In2AlP3(010) [Cm] (6.1 Å thick film) was studied in HSE06, where its calculated bandgap equals 1.16 eV.
The (001) surface of Ni2B [Pnma] (9.3 Å film) was studied in LDA, where its calculated bandgap equals 0.00 eV. Experimentally, bulk Ni2B (I4/mcm) has a band gap of 0 eV (metallic, no gap).
Within HSE06, GdCoSi3(100) [I4mm] (8.1 Å thick film) is found to have a net spin moment of 1.50 Bohr magnetons per atom.
A neutral O interstitial in VPt12Au3 [P4/mmm] (32-atom cell) was studied in TASK, where its density of electronic states g(E) within roughly 0.4 eV on either side of the Fermi level equals 0.921 states/eV per atom.